1. SrCuMnGe2 (I-4m2), +2% uniaxial strain along [001]: r2SCAN meta-GGA net magnetic moment μ 0.80 μ_B/atom
2. rhombohedral CsNa₂Sb (R3m, no. 160): HSE06 hybrid DFT ρ 2.894 g/cc, nearest-neighbor distance averaged over all atoms 3.268 Å, lattice constant a 5.410 Å, c 20.41 Å, Sb-site bond length averaged over the 6 nearest neighbours 3.175 Å
3. V3GeN2 (P63/mmc), on the lattice of Ti3GeN2: r2SCAN meta-GGA (remark: doubtful) D(E) averaged from about 0.4 eV below to about 0.4 eV above EF 0.580 states/eV per atom, spin polarization P close to the Fermi level -10.61 %, maximum atom-resolved spin moment 1.741 μB
4. trigonal Be₃Hg₂Zn₃S₈ (P3m1, no. 156): PET-OMat-S (machine-learned potential) Hill shear modulus 33.18 GPa, Hill Young's modulus EH 85.77 GPa, C11 102.9 GPa, C12 46.35 GPa, C13 43.08 GPa, C33 159.1 GPa
5. triclinic InSbS₃Se (P1, no. 1): HSE06 hybrid DFT ρ 3.731 g/cc, nearest-neighbor distance averaged over all atoms 2.390 Å, lattice constant a 6.015 Å, cell parameter along the b axis 6.125 Å, c 6.516 Å, Sb-site bond length averaged over the 4 nearest neighbours 2.379 Å
6. trigonal Pb₃Zn₃Se₅Te (P3m1, no. 156): SCAN (remark: doubtful: it includes the strain energy of another functional's geometry) ΔHf -0.49 eV per atom
7. MnRh2In4 (P4/mmm): MACE-MPA-0 (machine-learned potential) incompressibility 94 GPa
8. Cu2B2S2TeSe (C2): DFT (PBEsol) ΔHf -0.16 eV per atom
9. orthorhombic Sc₂ZrNiCu₂Al₃ (Amm2, no. 38): HSE06 hybrid DFT average volume per atom 16.3 Å³ per atom
10. pyrite IrSe₂: PET-MAD-S 1.6 (machine-learned potential) Hill shear modulus 56.44 GPa, Hill Young's modulus EH 146.5 GPa, C11 198.5 GPa, C12 81.65 GPa, C44 55.14 GPa, Poisson's ratio νH in the Hill approximation 0.298
11. tetragonal Mn₄Ni₅ (I4/mmm, no. 139): DFT (PBEsol) (remark: not the ground state) lowest zone-centre optic mode frequency (negative when imaginary) 162.9 cm⁻¹
12. hexagonal HfFeAs (P6̄2m, no. 189): PET-OMat-S (machine-learned potential) (remark: not the ground state) average volume per atom 15.4 Å³ per atom
13. rhombohedral BaLa₂PbO₆ (R3̄, no. 148): HSE06 hybrid DFT ρ 6.702 g/cc, nearest-neighbor distance averaged over all atoms 2.269 Å, lattice constant a 6.339 Å, c 15.34 Å, Ba-site bond length averaged over the 6 nearest neighbours 2.654 Å
14. trigonal HfZrSe₂Te₂ (P3̄m1, no. 164), under biaxial strain of -0.5% in the (0001) plane: r²SCAN+D3(BJ) strain along the (0001) plane normal 0.289 %
15. HfCoGe (Pnma), +4.5% biaxial strain in the (010) plane, other dimensions held: r2SCAN meta-GGA D(E) averaged from about 0.4 eV below to about 0.4 eV above EF 0.668 states/eV per atom, elastic strain energy 66.00 meV atom⁻¹, mean biaxial stress (tension positive) 14.29 GPa
16. trigonal Hf₄SnS₈Te₂ (P3m1, no. 156): r²SCAN+rVV10 ΔHf -1.45 eV per atom